DFT results

1. the reaction MoO(OH)I2* + H* → MoOI2* + H2O* on Mo(321): optB88-vdW//rev-vdW-DF2 (remark: this method puts whole depositions too far uphill; a bond is so stretched that an adsorbate may be little more than its pieces) reaction energy E$_{rxn}$, non-interacting separate adsorbates 1.15 eV